* gas-phase EI fragmentation pathway MnBr(CO)₄ + e⁻ → [MnBr(CO)₃]⁺ + CO + 2e⁻: PBE0-D3(BJ)//ωB97X-D3(BJ) (remark: not checked against measurements) reaction threshold energy from thermochemistry at 0 K 8.30 eV
* monoclinic As₂Se₃, Na at the As position (Na_As), 4e Wyckoff site, 3 Se neighbours, mean distance 2.42 Å: HSE06 transition level ε(2+/0) measured from the VBM 0.53 eV, transition level ε(2+/0) measured down from the CBM 1.53 eV, transition level ε(0/2-) measured from the VBM 1.37 eV, transition level ε(0/2-) measured down from the CBM 0.69 eV